Computed values

- alpha-Zn3P2 (P42/nmc), +3% biaxial strain in the (100) plane, other dimensions held: r2SCAN calculated band gap 0.58 eV [measured: unstrained Zn3P2 (P42/nmc): band gap 1.5 eV (300 K, direct)]
- HfZr₂TiSi₄ (Pm), under uniaxial strain of +2% in the [001] direction, other dimensions fixed: PBE mean density of states in a window of roughly ±0.4 eV centred on EF 0.364 states/eV per atom, strain energy 5.982 meV atom⁻¹, uniaxial stress (+ tensile, − compressive) 5.560 GPa
- KLaCr₂O₆ (P4/mmm): PBE formation enthalpy -2.28 eV per atom
- GeScGaSe4 (I-4m2), on the lattice of GeScSbSe4: PBEsol mean density of states in a window of roughly ±0.2 eV centred on EF 0.357 states/eV per atom